DFT results

We ran PBE0-D3(BJ) on the gas-phase reaction TaH2 → TaH + H and found that its Ta-H distance to the leaving ligand in the reactant is 1.781 Å, its total Wiberg-Mayer bond order to the leaving ligand is 0.90, its relaxed force constant of the bond that breaks is 188 N/m, its Bader charge on the leaving ligand in the reactant is -0.51 e and its electronic dissociation energy to unrelaxed fragments is 320 kJ/mol.